According to DFT-PBEsol, KCaBi [P4/nmm, #129] has a density ρ of 4.014 g/cm3, an average nearest-neighbor distance ⟨d_NN⟩ of 3.317 Å, a unit-cell parameter a of 5.339 Å, a c-axis length of 8.364 Å and an average Ca-site bond length (4 nearest neighbors) of 3.193 Å. According to DFT (r2SCAN), CuSbTe [Pmn21] has a density ρ of 7.172 g/cm3, an average nearest-neighbor distance ⟨d_NN⟩ of 2.679 Å, a unit-cell parameter a of 4.041 Å, a lattice constant b of 5.362 Å, a c-axis length of 6.687 Å and an average Te-site bond length (4 nearest neighbors) of 2.752 Å. According to DFT-PBEsol, Mg2FePN4 [Fmm2] has a density ρ of 3.623 g/cm3, an average nearest-neighbor distance ⟨d_NN⟩ of 1.800 Å, a unit-cell parameter a of 6.218 Å, a lattice constant b of 6.222 Å, a c-axis length of 9.071 Å and an average Fe-site bond length (4 nearest neighbors) of 1.980 Å. At the DFT (r2SCAN) level, CoCu4In [F-43m, #216] (+0.8% biaxial strain in the (001) plane) (remark: doubtful: the cells may be in different spin or electronic states, so their differences needn't come from the stated change) shows a density ρ of 8.912 g/cm3, an average nearest-neighbor distance ⟨d_NN⟩ of 2.536 Å, a minimum distance from In to its nearest neighbors of 2.823 Å, a longest In bond length in the first coordination shell of 2.959 Å and an out-of-plane strain normal to (001) of -0.524 %.